{"compound": "Mg2ZnO3(110) surface", "space_group": "No. 36", "method": "band alignment in G0W0 (on r2SCAN's bands)", "ionisation energy by G0W0 [eV]": 7.95, "electron affinity by G0W0 at the most stable face [eV]": 2.60}
{"compound": "Lu2Se2S(0001) surface", "space_group": "No. 166", "method": "band alignment in G0W0 (on r2SCAN's bands)", "ionisation energy by G0W0 [eV]": 7.66, "electron affinity by G0W0 at the most stable face [eV]": 4.94}
{"compound": "W3TeO12(100) surface", "space_group": "No. 1", "method": "band alignment in G0W0 (on r2SCAN's bands)", "remark": "from the mean of two faces 0.4 eV apart", "ionisation energy by G0W0 [eV]": 10.30, "electron affinity by G0W0 [eV]": 6.72, "margin for making hydrogen at pH 7 by G0W0 [eV]": -2.69, "margin for making oxygen at pH 7 by G0W0 [eV]": 5.04, "limiting margin for splitting neutral water by G0W0 at the most stable face [eV]": -2.69}
{"compound": "Cs2SiAs2", "space_group": "Ibam", "system": "(001) surface, atoms: as cut", "method": "band alignment in G0W0 (on r2SCAN's bands)", "ionisation energy by G0W0 [eV]": 4.60, "electron affinity by G0W0 [eV]": 2.34}
{"compound": "SnS3(001) surface", "space_group": "No. 11", "method": "band alignment in G0W0 (on r2SCAN's bands)", "remark": "about 0.3 eV more on a face of like energy", "ionisation energy by G0W0 [eV]": 5.50, "electron affinity by G0W0 [eV]": 4.43, "margin for making oxygen at pH 7 by G0W0 [eV]": 0.25}
{"compound": "Mg2ZnSeS2(110) surface", "space_group": "No. 36", "system": "atoms: as cut", "method": "band alignment in G0W0 (on r2SCAN's bands)", "ionisation energy by G0W0 [eV]": 6.95, "electron affinity by G0W0 [eV]": 2.32}
{"compound": "Zr3GeO8(112) surface", "space_group": "No. 121", "method": "G0W0 from r2SCAN, with the vacuum from r2SCAN", "remark": "from the mean of two faces 0.8 eV apart", "ionisation energy by G0W0 [eV]": 8.95, "electron affinity by G0W0 [eV]": 2.80}
{"compound": "Sr3In2P4(001) surface", "space_group": "No. 58", "system": "atoms: as cut", "method": "band alignment in G0W0 (on r2SCAN's bands)", "ionisation energy by G0W0 [eV]": 4.62, "electron affinity by G0W0 [eV]": 3.09}